[DFT-HSE06] anatase titanium(IV) oxide, vanadium dopant on a Ti site, charge-state-specific ground-state geometry (remark: an unsure charge correction; the supercell may bias an open shell's anisotropy; not checked against measurements): formation enthalpy change ΔHf of the defect (q = -1, EF = E_VBM) at +1.5% hydrostatic volumetric strain = -29 meV, E_form(ε_biax = +2%) − E_form(ε_biax = 0), (001) plane, q = -1, EF = EV = -183 meV, change in defect formation energy at +1% strain under uniaxial stress along [100] for charge state -1, most favorable orientation, Fermi level at the VBM = -55 meV
[DFT-HSE06] 4H-carborundum [P6_3mc], Si_i, charge-state-specific ground-state geometry (remark: not checked against measurements): formation enthalpy change ΔHf of the defect (q = -2, EF = E_VBM) at +1.5% hydrostatic volumetric strain = -456 meV, E_form(ε_biax = +2%) − E_form(ε_biax = 0), (001) plane, q = -2, EF = EV = -1405 meV, change in defect formation energy at +1% strain under uniaxial stress along [100] for charge state -2, most favorable orientation, Fermi level at the VBM = -419 meV